Simulation summary

AgAuCu3Al5 [Cm, no. 8], -3% biaxial strain in the (100) plane by GGA-PBE -> a-axis lattice constant 12.38 Å, cell length b 4.059 Å, c-axis length 7.138 Å, mass density 6.960 g/cm^3, average nearest-neighbor distance ⟨dNN⟩ 2.483 Å, minimum distance from Al to its nearest neighbors 2.401 Å
MgZn4Te5 [R3m, no. 160] by GGA-PBE -> a-axis lattice constant 4.411 Å, c-axis length 54.24 Å, mass density 5.034 g/cm^3, average nearest-neighbor distance ⟨dNN⟩ 2.687 Å
NdFeP3 [Pbcm] by GGA-PBE -> a-axis lattice constant 12.03 Å, cell length b 5.182 Å, c-axis length 5.309 Å
BiSbSeTe2, freestanding sheet by GGA-PBEsol -> a-axis lattice constant 4.209 Å, average nearest-neighbor distance ⟨dNN⟩ 2.963 Å, separation of the outermost nuclei along the surface normal 7.311 Å